Relaxed structures from a DFT study of these cases:
- S on N's site with added H near the interface of Si3N4 on the polar faces of GaN
- S on N's site near the interface of Si3N4 on the polar faces of GaN

They can include metastable forms and reference structures, such as a clean host or a free molecule. Learned potentials proposed many of the starting structures, and made any amorphous part.

A periodic cell (Ga75H22N145SSi50, charge +1, net moment 1 μB), relaxed in r2SCAN:
293
Lattice="11.4786 0 0 -0.4415 11.4701 0 -0.2932 -0.2245 23.9293" pbc="T T T"
H 7.187 10.328 0.002
N 10.16 1.237 0.422
N 0.035 6.627 0.529
N 9.186 4.401 0.671
N 6.133 4.98 0.749
N 1.69 0.44 0.824
N 6.994 1.968 0.789
N 3.842 2.716 0.826
N 0.765 3.566 0.821
N 3.069 5.769 0.835
N 2.177 8.856 0.792
N 10.538 9.638 0.754
N 4.307 11.096 0.771
N 8.304 7.354 0.909
N 5.266 8.076 0.863
N 7.406 10.412 0.984
Ga 8.738 2.501 1.233
Ga 0.401 1.682 1.33
Ga 1.797 7.025 1.314
Ga 10.136 7.838 1.309
Ga 0.85 10.184 1.333
Ga 9.221 10.981 1.265
Ga 6.526 0.281 1.441
Ga 3.38 0.906 1.43
Ga 5.692 3.175 1.391
Ga 2.586 4.085 1.442
Ga 10.951 4.87 1.392
Ga 7.846 5.556 1.432
Ga 4.759 6.261 1.388
Ga 6.996 8.622 1.519
Ga 3.926 9.34 1.459
N 9.208 10.956 3.249
N 0.351 1.748 3.308
N 8.795 2.511 3.257
N 10.969 4.824 3.313
N 1.711 7.08 3.3
N 10.11 7.847 3.286
N 0.832 10.126 3.317
N 6.533 0.202 3.395
N 3.487 0.953 3.38
N 5.658 3.263 3.355
N 2.575 4.002 3.389
N 7.876 5.543 3.354
N 4.824 6.318 3.363
N 7.001 8.623 3.428
N 3.924 9.367 3.379
Ga 1.691 0.469 3.927
Ga 7.014 2 3.945
Ga -0.025 6.587 3.942
Ga 8.33 7.331 3.947
Ga 10.528 9.679 3.87
Ga 10.09 1.245 3.965
Ga 3.907 2.736 4.006
Ga 0.809 3.509 3.973
Ga 9.214 4.27 3.96
Ga 6.105 5.028 3.999
Ga 3.037 5.802 3.954
Ga 5.235 8.084 4.028
Ga 2.141 8.848 3.953
Ga 7.457 10.433 3.981
Ga 4.344 11.158 4.039
N 10.515 9.689 5.838
N 1.694 0.481 5.897
N 10.092 1.234 5.938
N 7.011 1.989 5.922
N 0.817 3.515 5.935
N 9.224 4.286 5.92
N 6.127 5.032 5.946
N 3.038 5.799 5.928
N -0.036 6.569 5.902
N 8.326 7.343 5.901
N 2.154 8.848 5.897
N 7.457 10.418 5.944
N 3.91 2.748 5.962
N 5.242 8.09 5.968
N 4.338 11.157 5.992
Ga 10.112 7.881 6.295
Ga 0.81 10.144 6.423
Ga 7.89 5.554 6.54
Ga 6.557 0.212 6.589
Ga 3.446 0.983 6.605
Ga 0.383 1.733 6.593
Ga 8.763 2.504 6.571
Ga 5.679 3.245 6.578
Ga 2.586 4.023 6.584
Ga 10.989 4.786 6.566
Ga 4.799 6.296 6.581
Ga 1.735 7.08 6.559
Ga 7.008 8.634 6.557
Ga 3.912 9.356 6.585
Ga 9.209 10.932 6.599
H 2.22 10.525 7.98
N 1.297 10.236 8.322
N 8.742 2.549 8.528
N 5.669 3.238 8.532
N 11.012 4.765 8.532
N 7.878 5.567 8.487
N 4.825 6.285 8.535
N 1.792 7.049 8.518
N 6.983 8.649 8.511
N 3.936 9.343 8.545
N 6.535 0.208 8.556
N 3.442 0.988 8.582
N 0.376 1.74 8.575
N 2.591 4.012 8.55
S 10.214 8.084 8.567
N 9.145 11.003 8.56
Ga 9.212 4.326 9.14
Ga 5.238 8.081 9.146
Ga 10.056 1.306 9.197
Ga 6.99 1.988 9.186
Ga 3.912 2.748 9.216
Ga 0.858 3.491 9.242
Ga 6.132 4.995 9.159
Ga 3.08 5.766 9.2
Ga 0.135 6.441 9.225
Ga 8.156 7.316 9.193
Ga 7.42 10.42 9.207
Ga 4.321 11.152 9.183
Ga 1.668 0.475 9.326
Ga 2.204 8.781 9.256
Ga 10.559 10.174 9.617
N 10.049 1.247 11.149
N 9.201 4.351 11.062
N 6.147 4.985 11.109
N 3.015 5.798 11.146
N -0.04 6.614 11.104
N 8.329 7.374 11.073
N 5.246 8.049 11.083
N 4.271 11.093 11.118
N 6.989 1.965 11.155
N 3.901 2.761 11.173
N 0.832 3.519 11.241
N 2.129 8.831 11.195
N 7.427 10.403 11.177
N 1.725 0.431 11.306
N 10.506 9.781 11.554
Ga 6.466 0.164 11.725
Ga 8.762 2.576 11.712
Ga 10.962 4.843 11.698
Ga 4.806 6.252 11.717
Ga 6.988 8.604 11.742
Ga 5.668 3.22 11.789
Ga 7.864 5.612 11.755
Ga 10.088 7.89 11.766
Ga 3.932 9.285 11.77
Ga 3.501 0.974 11.877
Ga 0.339 1.71 11.876
Ga 2.609 4.047 11.935
Ga 1.697 7.04 11.861
Ga 9.07 11.049 12.009
Ga 0.938 10.113 12.093
H 0.179 1.519 13.409
H 3.804 1.137 13.461
N 6.101 -0.008 13.554
N 8.932 2.947 13.565
N 10.794 5.178 13.614
N 5.012 6.098 13.607
N 6.985 8.272 13.613
N 8.071 5.761 13.66
N 9.995 7.78 13.652
N 2.947 4.271 13.804
N 1.406 7.119 13.765
N 4.061 8.675 13.754
N 5.577 3.136 13.863
N 9.015 -0.003 13.976
H -0.022 4.507 14.041
N 1.585 9.809 13.984
H 6.547 3.381 14.095
Si 9.144 4.562 14.111
H 4.264 9.611 14.142
Si 8.398 7.404 14.175
Si 5.495 7.602 14.212
Si -0.214 6.816 14.292
Si 4.556 4.643 14.362
H 0.449 2.641 14.474
Si 2.391 8.325 14.508
H 9.316 10.971 14.53
Si 5.568 1.323 14.577
Si 6.941 11.178 14.644
Si 8.815 1.725 14.743
N 0.552 3.385 15.169
N 7.232 1.375 15.293
Si 2.176 3.895 15.277
Si 0.896 10.59 15.27
N 1.516 0.798 15.506
N 10.668 10.633 15.683
N 3.373 2.725 15.845
N 9.2 4.311 15.773
N 4.645 0.438 15.908
N 10.091 1.828 15.922
N 5.692 7.638 15.918
N 8.469 7.851 15.871
N 6.58 10.163 15.936
N -0.385 6.775 16.032
N 4.711 4.822 16.089
Si 10.616 3.447 16.195
N 2.806 8.031 16.187
Si -0.106 0.795 16.289
Si 3.016 1.165 16.284
H 9.036 5.096 16.391
N 1.955 5.246 16.401
Si 7.037 8.579 16.453
Si 9.807 7.574 16.912
Si 4.378 7.917 16.919
N 1.288 10.019 16.906
Si 5.265 10.854 16.932
Si 4.541 3.33 16.984
H 6.422 2.047 17.064
Si 3.451 5.384 17.207
Si 0.506 5.739 17.168
Si -0.366 10.187 17.308
N 4.247 9.566 17.544
N 11.081 4.199 17.628
Si 2.51 9.16 17.617
N 5.695 2.345 17.72
H 6.814 6.035 17.84
N 2.584 1.344 17.927
N 10.304 8.905 17.949
N -0.145 0.307 18.008
N 9.399 6.422 18.097
N 4.068 6.685 18.109
N 6.857 0.109 18.175
N 3.497 3.99 18.197
N 7.087 8.756 18.161
H 2.039 0.604 18.343
N 0.609 6.738 18.597
H 8.737 2.132 18.665
Si 7.927 5.98 18.801
Si 2.669 2.722 18.935
Si 7.374 10.35 18.886
N 9.643 2.195 19.124
Si 10.063 3.876 19.064
Si 5.916 1.262 19.153
N 8.358 4.414 19.338
N 2.109 8.84 19.345
Si 10.361 0.675 19.422
Si 10.57 6.502 19.38
N 8.98 10.661 19.508
Si 6.504 8.114 19.726
Si 10.112 9.287 19.654
Si 4.281 6.265 19.832
Si 1.61 7.258 19.949
N 4.978 -0.078 19.95
N 1.296 3.018 19.961
N 3.813 2.29 20.116
N 10.931 4.969 20.084
N 5.433 4.891 20.164
N 2.57 5.849 20.276
N 7.5 6.85 20.253
N 9.902 7.761 20.324
N 4.896 7.913 20.279
N 6.641 9.744 20.321
N 6.402 2.461 20.368
Si 7.117 4.024 20.434
N 2.143 0.309 20.505
Si 1.131 4.645 20.61
N -0.027 9.88 20.608
Si 1.719 10.055 20.59
Si 4.897 3.357 20.748
Si 3.776 0.731 20.79
Si 4.783 9.726 20.805
Si 1.132 1.589 21.049
N 10.991 0.927 21.132
H -0.386 10.695 21.121
Si 8.695 7.365 21.471
H 0.171 8.229 21.524
N 0.71 7.363 21.564
N 3.14 9.869 21.681
Si 7.266 10.089 21.916
N 8.364 0.283 22.135
N 7.365 4.293 22.169
N 0.781 4.826 22.319
N 8.21 8.741 22.323
N 4.517 3.634 22.404
N 9.547 6.02 22.36
N 5.534 10.142 22.405
H 7.56 0.826 22.473
N 4.08 0.936 22.466
Si 9.803 1.259 22.483
N 1.678 2.295 22.53
N 10.123 3.032 22.505
H 5.498 6.12 22.552
Si -0.162 6.23 22.636
Si 8.971 4.39 22.823
Si 5.787 4.72 22.927
Si 3.43 2.404 23.034
Si 0.383 3.348 23.029
Si 4.056 10.827 22.951
H 1.952 8.631 23.699
H 10.165 9.39 23.661
H 7.955 7.283 23.827
H 5.009 7.902 23.772

A periodic cell (Ga75H22N145SSi50), relaxed in r2SCAN:
293
Lattice="11.4786 0 0 -0.4415 11.4701 0 -0.2932 -0.2245 23.9293" pbc="T T T"
H 7.152 10.312 -0.001
N 10.155 1.229 0.42
N 0.029 6.612 0.519
N 9.179 4.39 0.67
N 10.527 9.624 0.743
N 1.683 0.425 0.81
N 6.985 1.953 0.792
N 3.837 2.698 0.829
N 0.762 3.553 0.821
N 6.127 4.961 0.755
N 3.068 5.747 0.824
N 2.171 8.84 0.785
N 4.3 11.088 0.768
N 8.288 7.337 0.9
N 5.261 8.059 0.858
N 7.392 10.397 0.978
Ga 8.729 2.488 1.24
Ga 0.397 1.666 1.336
Ga 1.793 7.003 1.304
Ga 10.124 7.82 1.295
Ga 0.841 10.169 1.328
Ga 9.208 10.968 1.257
Ga 3.367 0.889 1.438
Ga 5.683 3.156 1.405
Ga 2.584 4.068 1.45
Ga 10.945 4.854 1.395
Ga 7.838 5.54 1.439
Ga 4.751 6.245 1.394
Ga 3.923 9.328 1.449
Ga 6.517 0.268 1.453
Ga 6.988 8.608 1.523
N 9.192 10.945 3.234
N 0.346 1.726 3.311
N 8.782 2.494 3.259
N 10.958 4.805 3.311
N 1.7 7.047 3.28
N 10.093 7.817 3.26
N 0.818 10.099 3.307
N 6.517 0.186 3.404
N 3.463 0.928 3.389
N 5.638 3.238 3.368
N 2.57 3.978 3.391
N 7.86 5.522 3.357
N 4.813 6.302 3.365
N 6.992 8.608 3.428
N 3.926 9.355 3.364
Ga 10.501 9.648 3.846
Ga -0.038 6.573 3.939
Ga 2.144 8.815 3.918
Ga 1.67 0.436 3.953
Ga 10.081 1.228 3.97
Ga 7.002 1.982 3.963
Ga 3.887 2.705 4.033
Ga 0.8 3.492 3.978
Ga 9.203 4.252 3.968
Ga 6.089 5.007 4.009
Ga 3.027 5.779 3.961
Ga 8.319 7.311 3.951
Ga 5.225 8.07 4.035
Ga 7.448 10.42 3.993
Ga 4.327 11.143 4.056
N 2.177 8.793 5.838
N 10.471 9.645 5.783
N 1.651 0.415 5.933
N 10.082 1.225 5.932
N 6.993 1.97 5.934
N 0.808 3.505 5.929
N 9.208 4.269 5.922
N 3.032 5.767 5.926
N -0.049 6.555 5.89
N 8.302 7.316 5.896
N 3.876 2.695 5.99
N 6.101 5.003 5.953
N 5.227 8.08 5.973
N 7.448 10.408 5.951
N 4.312 11.147 6.01
Ga 10.086 7.854 6.326
Ga 0.787 10.029 6.36
Ga 7.867 5.533 6.546
Ga 6.539 0.192 6.612
Ga 0.368 1.729 6.618
Ga 8.75 2.486 6.584
Ga 5.649 3.214 6.595
Ga 2.572 3.999 6.601
Ga 10.975 4.776 6.569
Ga 4.785 6.284 6.588
Ga 1.728 7.051 6.557
Ga 6.997 8.621 6.561
Ga 3.882 9.346 6.593
Ga 9.22 10.915 6.604
Ga 3.384 0.927 6.664
N 0.928 9.773 8.247
H 1.514 10.605 8.318
N 8.712 2.546 8.535
N 5.627 3.209 8.549
N 10.971 4.814 8.526
N 7.841 5.55 8.489
N 4.816 6.287 8.54
N 1.789 6.975 8.509
N 6.963 8.651 8.51
N 3.889 9.343 8.544
N 6.515 0.184 8.578
N 0.33 1.899 8.561
N 2.591 3.997 8.568
S 10.135 8.092 8.571
N 9.226 11.003 8.555
N 3.315 0.922 8.652
Ga 9.191 4.326 9.139
Ga 5.222 8.095 9.145
Ga 10.067 1.326 9.2
Ga 6.971 1.972 9.196
Ga 3.87 2.705 9.243
Ga 6.107 4.98 9.161
Ga 3.081 5.744 9.21
Ga 0.086 6.49 9.202
Ga 8.134 7.304 9.191
Ga 2.188 8.715 9.223
Ga 7.483 10.417 9.189
Ga 4.264 11.138 9.208
Ga 0.828 3.581 9.252
Ga 10.894 10.353 9.492
Ga 1.501 0.644 9.6
N 9.197 4.368 11.063
N 6.149 5.005 11.109
N -0.038 6.643 11.093
N 8.328 7.387 11.074
N 5.248 8.071 11.083
N 10.06 1.288 11.158
N 6.989 1.974 11.163
N 3.915 2.784 11.206
N 3.02 5.819 11.155
N 2.135 8.862 11.182
N 7.458 10.411 11.158
N 4.271 11.117 11.153
N 0.827 3.565 11.265
N 10.587 9.801 11.458
N 1.773 0.569 11.62
Ga 6.498 0.158 11.719
Ga 8.759 2.59 11.717
Ga 10.951 4.887 11.695
Ga 4.81 6.272 11.719
Ga 10.105 7.947 11.726
Ga 6.997 8.623 11.733
Ga 5.69 3.249 11.804
Ga 7.868 5.634 11.755
Ga 1.693 7.072 11.85
Ga 3.93 9.299 11.773
Ga 2.608 4.074 11.948
Ga 9.135 11.041 11.927
Ga 3.566 1.026 11.963
Ga 0.303 1.796 11.993
Ga 0.957 10.162 12.113
N 6.122 -0.052 13.542
H -0.033 1.667 13.497
H 4.043 1.252 13.577
N 8.914 2.973 13.571
N 10.79 5.2 13.616
N 5.017 6.116 13.61
N 10.003 7.811 13.63
N 6.99 8.293 13.611
N 8.075 5.785 13.663
N 2.964 4.277 13.816
N 1.413 7.127 13.762
N 4.067 8.68 13.76
N 5.611 3.18 13.861
N 9.026 0.01 13.957
H -0.02 4.535 14.037
N 1.606 9.808 14.006
H 6.577 3.416 14.11
Si 9.14 4.582 14.114
H 4.27 9.619 14.141
Si 8.41 7.43 14.16
Si 5.505 7.617 14.21
Si -0.214 6.84 14.278
Si 4.578 4.653 14.361
Si 5.523 1.3 14.516
H 0.443 2.674 14.475
Si 2.402 8.326 14.513
H 9.328 10.986 14.5
Si 6.956 11.182 14.635
Si 8.807 1.728 14.728
N 0.561 3.407 15.183
N 7.219 1.375 15.265
Si 2.188 3.904 15.284
Si 0.911 10.597 15.278
N 1.522 0.809 15.498
N 10.682 10.638 15.687
N 9.203 4.332 15.779
N 4.644 0.424 15.91
N 10.088 1.84 15.918
N 3.379 2.727 15.852
N 5.703 7.644 15.92
N 8.482 7.867 15.865
N 6.594 10.17 15.939
N -0.376 6.791 16.027
N 4.722 4.827 16.093
Si 10.615 3.459 16.193
N 2.815 8.034 16.196
Si -0.106 0.806 16.276
Si 3.025 1.165 16.285
H 9.055 5.123 16.392
N 1.968 5.255 16.412
Si 7.047 8.588 16.449
Si 9.816 7.588 16.907
Si 4.389 7.92 16.922
N 1.303 10.038 16.921
Si 5.272 10.857 16.924
H 6.412 2.027 17.038
Si 4.552 3.33 16.979
Si 3.466 5.386 17.211
Si 0.512 5.749 17.162
Si -0.355 10.201 17.311
N 11.081 4.209 17.629
Si 2.523 9.165 17.618
N 4.262 9.565 17.554
N 5.705 2.34 17.712
H 6.818 6.039 17.837
N 2.589 1.346 17.928
N -0.144 0.32 18.004
N 10.317 8.914 17.951
N 9.403 6.434 18.093
N 4.083 6.686 18.114
N 6.867 0.111 18.176
N 3.512 3.991 18.2
N 7.098 8.757 18.16
H 2.043 0.607 18.343
H 8.747 2.138 18.647
N 0.613 6.742 18.597
Si 7.932 5.986 18.795
Si 2.675 2.725 18.931
Si 7.381 10.352 18.883
Si 5.927 1.264 19.145
N 9.642 2.202 19.127
Si 10.066 3.882 19.061
N 8.36 4.421 19.337
N 2.116 8.84 19.347
Si 10.363 0.682 19.418
Si 10.573 6.507 19.377
N 8.987 10.665 19.509
Si 6.508 8.118 19.723
Si 10.118 9.291 19.653
Si 4.286 6.268 19.834
N 4.984 -0.074 19.948
Si 1.614 7.259 19.948
N 1.299 3.02 19.957
N 3.81 2.294 20.121
N 10.932 4.974 20.083
N 5.435 4.893 20.171
N 2.574 5.85 20.276
N 7.502 6.852 20.25
N 9.905 7.765 20.323
N 4.902 7.915 20.283
N 6.646 9.747 20.319
N 6.402 2.465 20.363
Si 7.117 4.029 20.432
N 2.148 0.309 20.504
Si 1.132 4.644 20.608
N -0.021 9.88 20.612
Si 1.724 10.055 20.59
Si 4.898 3.357 20.75
Si 3.781 0.733 20.787
Si 4.787 9.73 20.801
Si 1.136 1.589 21.045
N 10.994 0.93 21.13
H -0.379 10.699 21.121
Si 8.697 7.365 21.468
H 0.173 8.225 21.527
N 0.71 7.358 21.565
N 3.144 9.868 21.68
Si 7.268 10.089 21.914
N 8.365 0.283 22.132
N 7.363 4.288 22.17
N 0.781 4.819 22.316
N 8.211 8.741 22.32
N 4.517 3.627 22.407
N 9.544 6.015 22.355
N 5.537 10.144 22.403
H 7.563 0.822 22.482
N 4.083 0.933 22.463
Si 9.804 1.257 22.484
N 1.679 2.292 22.527
N 10.124 3.03 22.505
H 5.501 6.109 22.564
Si -0.165 6.222 22.632
Si 8.969 4.385 22.825
Si 5.786 4.708 22.936
Si 3.43 2.396 23.037
Si 0.384 3.342 23.03
Si 4.056 10.825 22.95
H 1.945 8.616 23.692
H 10.153 9.379 23.651
H 7.928 7.258 23.819
H 5.007 7.876 23.767

A periodic cell (Ga75H22N145SSi50), relaxed in r2SCAN:
293
Lattice="11.4786 0 0 -0.4415 11.4701 0 -0.2932 -0.2245 23.9293" pbc="T T T"
H 7.19 10.337 0.008
N 10.149 1.244 0.433
N 0.021 6.638 0.529
N 9.17 4.409 0.67
N 10.518 9.651 0.744
N 1.678 0.455 0.803
N 6.983 1.976 0.787
N 3.832 2.724 0.83
N 0.755 3.572 0.821
N 6.12 4.987 0.752
N 3.05 5.781 0.838
N 2.159 8.871 0.791
N 4.297 11.106 0.773
N 8.282 7.362 0.906
N 5.25 8.082 0.86
N 7.397 10.419 0.993
Ga 8.725 2.508 1.244
Ga 0.392 1.689 1.344
Ga 1.781 7.041 1.326
Ga 10.113 7.855 1.307
Ga 0.827 10.203 1.326
Ga 9.211 10.987 1.291
Ga 6.517 0.29 1.45
Ga 3.361 0.911 1.438
Ga 5.682 3.181 1.4
Ga 2.573 4.094 1.447
Ga 10.937 4.874 1.39
Ga 7.831 5.563 1.44
Ga 4.742 6.268 1.395
Ga 6.976 8.629 1.529
Ga 3.912 9.348 1.457
N 0.34 1.753 3.318
N 8.782 2.518 3.262
N 10.948 4.825 3.3
N 1.689 7.109 3.311
N 10.075 7.867 3.273
N 0.795 10.154 3.297
N 9.195 10.958 3.271
N 6.524 0.212 3.398
N 3.463 0.957 3.385
N 5.643 3.269 3.359
N 2.558 4.01 3.388
N 7.851 5.549 3.358
N 4.8 6.325 3.365
N 6.97 8.63 3.434
N 3.911 9.381 3.369
Ga -0.069 6.599 3.917
Ga 2.113 8.908 3.94
Ga 10.52 9.681 3.915
Ga 1.67 0.471 3.963
Ga 10.077 1.252 3.982
Ga 7.002 2.01 3.959
Ga 3.89 2.741 4.013
Ga 0.792 3.519 3.983
Ga 9.195 4.281 3.971
Ga 6.079 5.037 4.016
Ga 3.012 5.811 3.955
Ga 8.304 7.34 3.958
Ga 5.203 8.09 4.045
Ga 7.44 10.435 3.998
Ga 4.334 11.168 4.041
N -0.092 6.575 5.84
N 1.68 0.498 5.935
N 10.079 1.237 5.948
N 7.003 1.997 5.929
N 0.799 3.525 5.934
N 9.197 4.297 5.925
N 2.992 5.806 5.935
N 8.276 7.344 5.899
N 2.126 8.955 5.861
N 10.522 9.684 5.881
N 3.899 2.747 5.955
N 6.078 5.04 5.959
N 5.188 8.091 5.983
N 7.442 10.412 5.957
N 4.342 11.171 5.985
Ga 10.063 7.874 6.347
Ga 1.698 7.136 6.402
Ga 6.553 0.218 6.598
Ga 3.445 0.976 6.614
Ga 0.365 1.756 6.618
Ga 8.755 2.515 6.587
Ga 5.66 3.244 6.59
Ga 2.569 4.009 6.612
Ga 10.974 4.809 6.575
Ga 7.849 5.556 6.556
Ga 4.74 6.297 6.627
Ga 6.959 8.628 6.574
Ga 3.868 9.387 6.588
Ga 0.803 10.207 6.588
Ga 9.202 10.925 6.607
H 0.51 8.31 7.849
N 1.249 7.686 8.162
N 8.749 2.546 8.539
N 5.667 3.206 8.541
N 2.624 3.854 8.546
N 11.01 4.756 8.515
N 7.794 5.532 8.498
N 6.86 8.643 8.523
N 3.853 9.371 8.536
N 6.548 0.201 8.562
N 3.469 0.928 8.568
N 0.364 1.736 8.592
N 4.692 6.252 8.578
S 10.031 7.868 8.604
N 0.789 10.305 8.598
N 9.169 10.976 8.574
Ga 9.217 4.357 9.131
Ga 10.06 1.291 9.199
Ga 7.006 1.983 9.194
Ga 3.935 2.68 9.232
Ga 0.855 3.486 9.237
Ga 6.054 4.978 9.174
Ga 8.012 7.29 9.213
Ga 5.114 8.056 9.161
Ga 2.107 9.007 9.248
Ga 7.42 10.392 9.199
Ga 4.333 11.129 9.181
Ga 1.724 0.534 9.301
Ga 2.905 5.659 9.315
Ga 0.556 6.276 9.252
Ga 10.566 9.943 9.403
N 10.063 1.249 11.144
N 9.215 4.354 11.059
N 6.157 4.962 11.126
N -0.008 6.627 11.086
N 8.296 7.367 11.089
N 5.238 8.033 11.098
N 4.285 11.076 11.122
N 7.005 1.955 11.165
N 3.916 2.722 11.194
N 2.144 8.824 11.187
N 7.432 10.39 11.169
N 1.729 0.433 11.293
N 0.843 3.512 11.257
N 3.086 5.745 11.281
N 10.552 9.778 11.376
Ga 6.479 0.154 11.724
Ga 8.781 2.578 11.704
Ga 10.982 4.866 11.672
Ga 10.106 7.882 11.693
Ga 6.976 8.601 11.746
Ga 5.676 3.202 11.799
Ga 7.874 5.601 11.755
Ga 4.84 6.231 11.761
Ga 3.933 9.269 11.775
Ga 3.505 0.946 11.889
Ga 0.35 1.711 11.876
Ga 1.728 7.012 11.859
Ga 9.109 11.024 11.918
Ga 2.625 4.012 11.975
Ga 0.942 10.105 12.05
H 0.185 1.505 13.41
H 3.799 1.106 13.474
N 6.109 -0.018 13.557
N 8.946 2.952 13.561
N 10.803 5.194 13.606
N 10.005 7.813 13.609
N 6.985 8.289 13.626
N 8.091 5.773 13.662
N 5.059 6.085 13.652
N 2.967 4.256 13.842
N 1.416 7.124 13.773
N 4.067 8.667 13.767
N 9.03 -0.011 13.946
N 5.588 3.122 13.887
H -0.004 4.533 14.026
N 1.586 9.812 13.976
H 6.561 3.365 14.11
Si 9.16 4.57 14.103
H 4.273 9.606 14.145
Si 8.414 7.423 14.154
Si 5.508 7.6 14.231
Si -0.212 6.837 14.268
Si 4.572 4.636 14.388
H 0.457 2.652 14.469
Si 2.395 8.328 14.509
H 9.331 10.965 14.496
Si 5.591 1.314 14.582
Si 6.963 11.166 14.632
Si 8.833 1.715 14.722
N 0.56 3.387 15.174
N 7.256 1.364 15.288
Si 2.184 3.89 15.299
Si 0.904 10.594 15.264
N 1.528 0.8 15.512
N 10.678 10.637 15.683
N 9.206 4.315 15.768
N 4.659 0.44 15.917
N 10.098 1.827 15.917
N 3.376 2.723 15.878
N 5.704 7.643 15.938
N 8.484 7.866 15.86
N 6.596 10.167 15.941
N -0.382 6.787 16.021
N 4.723 4.819 16.117
Si 10.618 3.45 16.188
N 2.813 8.037 16.195
Si -0.098 0.799 16.285
Si 3.026 1.16 16.297
H 9.051 5.108 16.378
N 1.961 5.247 16.417
Si 7.051 8.584 16.454
Si 9.814 7.582 16.905
Si 4.384 7.922 16.928
N 1.296 10.025 16.907
Si 5.278 10.855 16.933
Si 4.545 3.329 17.004
H 6.427 2.047 17.071
Si 3.456 5.384 17.221
Si 0.505 5.748 17.16
Si -0.358 10.193 17.306
N 11.079 4.205 17.624
Si 2.517 9.165 17.618
N 4.256 9.571 17.554
N 5.704 2.345 17.732
H 6.814 6.04 17.839
N 2.592 1.336 17.942
N 10.311 8.911 17.949
N -0.142 0.311 18.009
N 9.4 6.431 18.093
N 4.07 6.689 18.119
N 6.865 0.112 18.183
N 3.5 3.992 18.217
N 7.1 8.759 18.165
H 2.044 0.598 18.357
H 8.747 2.132 18.646
N 0.608 6.743 18.596
Si 7.928 5.985 18.797
Si 2.667 2.721 18.942
Si 7.381 10.352 18.89
N 9.643 2.199 19.123
Si 10.063 3.881 19.058
Si 5.925 1.263 19.16
N 8.355 4.419 19.337
N 2.11 8.845 19.347
Si 10.364 0.68 19.422
Si 10.568 6.507 19.377
N 8.985 10.666 19.512
Si 6.506 8.119 19.727
Si 10.116 9.291 19.652
Si 4.28 6.27 19.838
Si 1.607 7.262 19.949
N 4.98 -0.07 19.956
N 1.289 3.021 19.962
N 3.804 2.296 20.131
N 10.927 4.973 20.081
N 5.431 4.895 20.17
N 2.567 5.854 20.28
N 7.499 6.852 20.252
N 9.901 7.766 20.322
N 4.899 7.918 20.285
N 6.642 9.748 20.323
N 6.399 2.467 20.375
Si 7.113 4.032 20.435
N 2.142 0.312 20.514
Si 1.125 4.648 20.612
N -0.026 9.883 20.611
Si 1.72 10.059 20.593
Si 3.776 0.736 20.797
Si 4.894 3.361 20.755
Si 4.784 9.732 20.809
N 10.989 0.932 21.137
Si 1.129 1.593 21.054
H -0.386 10.699 21.123
Si 8.694 7.367 21.471
H 0.168 8.233 21.525
N 0.706 7.367 21.565
N 3.141 9.875 21.684
Si 7.264 10.092 21.919
N 8.362 0.285 22.141
N 7.358 4.301 22.17
N 0.773 4.83 22.319
N 8.208 8.743 22.321
N 4.512 3.64 22.409
N 9.543 6.023 22.357
N 5.533 10.148 22.408
H 7.56 0.823 22.493
N 4.079 0.943 22.471
Si 9.799 1.262 22.493
N 1.675 2.304 22.53
N 10.117 3.036 22.508
H 5.494 6.125 22.554
Si -0.168 6.236 22.641
Si 8.963 4.395 22.827
Si 5.78 4.726 22.933
Si 3.425 2.41 23.039
Si 0.377 3.352 23.032
Si 4.054 10.834 22.957
H 1.933 8.64 23.698
H 10.131 9.409 23.653
H 7.925 7.288 23.824
H 4.996 7.902 23.769
